Calculated properties

Formula; System; Method; Remark; Energy barrier for permeation from the gas phase to the highest saddle point on the most favourable path through the glass [eV]; Migration barrier from the lowest-energy site to the highest saddle point on the most favorable path through the glass [eV]; ΔZPE (permeation barrier) [eV]
amorphous HfO2; one Kr atom, at one cell's bottleneck, in a ring of 6 Hf and 6 O atoms, centred 0.51 Å from the nearest atom of the undisturbed glass, closest contact Kr to Hf 2.55 Å; r2SCAN+rVV10; "not checked against measurements; a learned potential made the glass; bonds of the glass change; one of the path's saddles is unconfirmed, so the barrier may be too low; a lower path may be missing"; 6.42; 3.83; 0.03